compound & case & functional & remark & energy of the substitutional Sb above the most stable state of Sb there [eV] & energy of the pair of substitutional Sb and a vacancy on Rh sites above the most stable state of Sb there [eV] \\
\hline
Sb diffusion along the coincidence interface of Rh(111) with Al-terminated α-Al2O3(0001) & 3:1 coincidence cell, rotation angle 30°, Al2O3 strained by -2.2% and -2.2% & GGA-PBEsol & the same calculation in r2SCAN missed its lab check; an idealized interface; the cell's two interfaces act on each other across the thin layer & 0.00 & 0.49 \\